Calculated properties

At the r2SCAN level, an In atom (bonded to 6 O; 3.96 Å from the defect) at an O vacancy (charge 0; the missing O was bonded to 2 In and 1 Ga; nearest metals In at 1.7 Å, In at 1.9 Å, Ga at 2.3 Å, In at 3.3 Å and In at 3.7 Å) in amorphous InGaZnO_x (In/Ga/Zn molar ratio 3/1/2) (remark: not checked against measurements; a learned potential made the glass; it may ionize in a larger cell; with the core hole its sign may differ) shows an initial-state In 1s binding-energy shift (relative to its element's mean in the defect-free film) of -0.19 eV and an initial-state In 1s binding-energy shift (relative to the same atom without the defect) of -0.09 eV. According to PBEsol ΔSCF on r²SCAN+rVV10 geometries, a C atom (in a molecule with no bond to the surface; bonded to 3 H and C) of intact adsorbed BuOH on α-cristobalite SiO2(101) slab with single (Q3) silanols at a coverage of 4.9 nm⁻² (coverage 0.61 per nm²) (remark: not checked against measurements) has a core-level C 1s binding-energy shift (relative to C bonded to 3 H and C in gaseous BuOH) of -0.19 eV.